| Compound | Space group | Case | Method | Remark | Result |
|---|---|---|---|---|---|
| LiMgCl₂Br | P2₁/m | (100) slab, 12.5 Å film | r2SCAN+rVV10 | - | calculated smallest direct gap 5.528 eV |
| GeSi₅ | C2 | neutral silicon vacancy (site 5 of 6), 48-atom cell | r2SCAN0 | doubtful | calculated widest gap near the Fermi level 1.272 eV; calculated gap between filled and empty levels 1.272 eV |
| Ba₄LiAg₃Cu₄As₈ | I4̄2m | - | DFT-r2SCAN | - | density 6.753 g/cm³; mean distance to the nearest neighbour 2.736 Å; lattice constant a 6.377 Å; lattice constant c 20.96 Å; mean distance from Ag to its 4 nearest neighbours 2.746 Å; mean distance from Li to its 4 nearest neighbours 2.712 Å |
| Sr₂Cu₄SnGe₃ | P4̄m2 | neutral copper on the tin site, 40-atom cell, from the pure elements | optPBE-vdW | doubtful: it includes the strain energy of another functional's geometry | formation energy 0.2 eV |
| Fe₂IrAl₃ | P4/mmm | (110) slab, 4.1 Å film | DFT-PBEsol | - | work function 4.7 eV |
| YAsTe | P4/nmm | neutral arsenic on the tellurium site, 48-atom cell | DFT-r2SCAN | doubtful: the cells may differ in a second way, such as a distortion that only some of them made, so their differences needn't come from the stated change | density of states within about 0.4 eV of the Fermi level 0.283 states/eV per atom |
| Fe₄Pd₅ | I4/mmm | (110) slab, 11.3 Å film | HSE12 | doubtful: it includes the strain energy of another functional's geometry | surface energy 1.1 J/m2 |
| Nb2RhAl3 | P63/mmc | (10-10) surface, 4.5 Å film | DFT-r2SCAN | - | density of states within about 0.2 eV of the Fermi level 0.999 states/eV per atom |
| Cu2HfP2 | P-3m1 | (10-11) surface, 8.6 Å film | vdW-DF2 | doubtful: it includes the strain energy of another functional's geometry | surface energy 1.5 J/m2 |
| CrIn2SbO8 | Cmmm | - | DFT-r2SCAN | - | lattice constant a 6.587 Å; lattice constant b 6.792 Å; lattice constant c 6.253 Å |
| VCo₄Ga₃ | I4/mmm | (100) slab, 6.0 Å film | MACE-MPA-0 (machine-learned potential) | - | surface energy 1.6 J/m2 |
| Ba₂Cu₂O₃ | C2/m | (100) slab, 6.5 Å film | SG4 | - | ionization energy 3.3 eV |
| Sn2GeSi9 | P3m1 | neutral Sn vacancy (next to 3 Ge and 1 Si), 48-atom cell | HISS | - | density of states within about 0.4 eV of the Fermi level 0.141 states/eV per atom |
| TaFe4Al3 | P4/mmm | (110) surface, 6.2 Å film | DFT-HSE06 | doubtful: it includes the strain energy of another functional's geometry | surface energy 1.6 J/m2 |
| IrTe5 | C2/m | (010) surface, 10.2 Å film | DFT-PBEsol | - | work function 4.7 eV |
| ordered GaSe₀.₅S₀.₅ | R3m | - | HSE06@PBE | - | calculated smallest direct gap 2.071 eV |
| MgCu₂P₂O₈ | P1 | arsenic dopant on a phosphorus site (site 2 of 2), 1 in 8 | DFT-HSE06 | - | calculated gap between filled and empty levels 3.686 eV; net spin moment of the cell 0.000 μB; largest spin moment on one atom 0.806 μB |
| Ba₂Au₅Ga | - | (100)-oriented film, about 10 Å thick (on the ordered crystal's own axes) | TM | - | calculated band gap 0.0 eV |
| Sr2TeH2 | I4/mmm | - | DFT-PBEsol | without LO-TO splitting | highest zone-center phonon frequency 892 cm-1 |
| BaSrGa₂Al₂ | P4mm | - | r2SCAN+SOC | - | density of states within about 0.4 eV of the Fermi level 0.268 states/eV per atom |
| Ta₃Mo₄ | R3̄m | - | DFT-r2SCAN | - | formation energy -0.2 eV/atom |
| MnPdCu₄ | F4̄3m | neutral copper vacancy, 24-atom cell, from the pure elements | DFT-PBEsol | - | formation energy 0.8 eV |
| Sr₂RhGa₆ | P3̄m1 | - | TM | doubtful: it includes the strain energy of another functional's geometry | formation energy -0.5 eV/atom |
| Y₅PtAu₄ | P4/mmm | (101) slab, 6.9 Å film | HSE12s | - | density of states within about 0.2 eV of the Fermi level 0.532 states/eV per atom |
| In₄Al₃P₃As₄ | P1 | neutral arsenic on the indium site (site 2 of 4), 42-atom cell, from the pure elements | r2SCAN+SOC | doubtful: it includes the strain energy of another functional's geometry | formation energy 1.9 eV |
| Cd₂Hg₂ZnSe₅ | I4̄m2 | (100) slab, 6.4 Å film | DFT-HSE06 | - | electron affinity 4.1 eV |
| W₃MoSe₇Te | Pm | neutral tungsten vacancy (site 3 of 3), 24-atom cell | HISS+SOC | - | calculated widest gap near the Fermi level 0.232 eV; calculated gap between filled and empty levels 0.232 eV |
| anatase TiO₂ | I4₁/amd | silver dopant on a titanium site, 1 in 10 | DFT-PBEsol | - | net spin moment of the cell 1 μB; largest spin moment on one atom 0.315 μB |
| RuAl2 | Fddd | Os substituting for Ru, 1 in 8 | mBEEF | doubtful: it includes the strain energy of another functional's geometry | substitution energy 0.6 eV |
| Fe₃Co₃Ga₂ | Pmmm | platinum dopant on an iron site (next to 4 Fe and 4 Ga), 16.7% Pt | HSE12 | - | density of states within about 0.4 eV of the Fermi level 0.211 states/eV per atom; spin polarisation near the Fermi level 10.62 %; net spin moment of the cell 25.08 μB; largest spin moment on one atom 3.389 μB |
| TaMo8 | I4/mmm | - | DFT-HSE06 | doubtful: it includes the strain energy of another functional's geometry | formation energy -0.1 eV/atom |
| CaSn₂Bi₂ | Cmcm | neutral bismuth vacancy (next to 4 Bi, 4 Ca and 4 Sn), 30-atom cell | HSE12s | - | density of states within about 0.4 eV of the Fermi level 0.416 states/eV per atom |